Calculated properties

At the DFT (r2SCAN) level, the (10-10) surface of Hf3Zr3GaBi2 (P-62m) (13.2 Å film) shows a work function Φ of 3.64 eV.

At the r2SCAN+rVV10+SOC level, the Ru₅PdGa₆ (001) surface (Immm) (6.4-Å-thick slab) shows a work function Φ of 4.86 eV.

At the hybrid DFT (HSE06) level, the Ru₂NiCuAl₄ (100) surface (I4mm) (8.0-Å-thick slab) shows a work function Φ of 4.96 eV.

At the rMS-RPBEl level, the TaPtAl (110) surface (F-43m) (10.6-Å-thick slab) shows a work function Φ of 4.15 eV.

According to BLYP, the W₂IrRh (100) surface (I4/mmm) (7.7-Å-thick slab) has a work function Φ of 4.01 eV.

At the optB88-vdW level, the Pd₃S₂ (0001) surface (R32) (10.3-Å-thick slab) shows a work function Φ of 5.54 eV.

At the hybrid DFT (HSE06) level, the Ru₂Si (010) surface (Pnma) (8.0-Å-thick slab) shows a work function Φ of 4.81 eV.

At the DFT-PBEsol level, the Zr₂TiGe₂ (100) surface (P4/mbm) (10.4-Å-thick slab) shows a work function Φ of 3.62 eV.

At the DFT-PBEsol level, the RuPt₈ (110) surface (I4/mmm) (11.7-Å-thick slab) shows a work function Φ of 5.72 eV.

According to WC, the Y₃Zn₂Ga (110) surface (P4/mmm) (7.5-Å-thick slab) has a work function Φ of 2.97 eV.

According to DFT-PBEsol, the MoCo₂Pt (100) surface (I-4m2) (7.3-Å-thick slab) has a work function Φ of 4.96 eV.

According to DFT (r2SCAN), a (001)-cut slab of MoCo₂ (t_film ≈ 8 Å, surface ∥ parent {0001}_hex, Al replacing the outermost Co) (remark: doubtful) has a work function Φ of 4.58 eV.

At the DFT-PBEsol level, the TiMoSi₄ (001) surface (C2/m) (7.1-Å-thick slab) shows a work function Φ of 4.36 eV.

According to DFT-PBEsol, the Ta₂Nb (100) surface (I4/mmm) (8.2-Å-thick slab) has a work function Φ of 3.76 eV.

According to MVS, the ScNbSi (100) surface (P4/nmm) (3.8-Å-thick slab) has a work function Φ of 3.34 eV.

According to hybrid DFT (HSE06), the (10-11) surface of PtNi2Sn4 (R-3m) (10.7 Å film) has a work function Φ of 4.48 eV.

At the DFT (r2SCAN) level, the Nb₂Te₃ (100) surface (C2/m) (12.4-Å-thick slab) (remark: doubtful: this method may have relaxed the cell to another structure than the given one) shows a work function Φ of 4.66 eV.

According to DFT (r2SCAN), the AgCu₂ (110) surface (I4/mmm) (9.6-Å-thick slab) has a work function Φ of 4.33 eV.

According to DFT (r2SCAN), the MoPd₂Au₂ (10-10) surface (P-3m1) (9.7-Å-thick slab) has a work function Φ of 4.77 eV.

According to DFT (LDA), the Ag₈As (100) surface (I4/mmm) (4.3-Å-thick slab) has a work function Φ of 4.23 eV.

At the DFT-PBEsol level, the RhNi₂Te₆ (10-10) surface (P-31m) (5.8-Å-thick slab) shows a work function Φ of 5.00 eV.

According to hybrid DFT (HSE06), the (001) surface of Hf4TiN5 (I4/m) (8.9 Å film) has a work function Φ of 1.85 eV.

According to DFT (r2SCAN), the BaMgAg (100) surface (P4/nmm) (11.7-Å-thick slab) has a work function Φ of 2.76 eV.

At the r2SCAN+SOC level, the Nb₃Cr (110) surface (Fm-3m) (11.2-Å-thick slab) shows a work function Φ of 4.54 eV.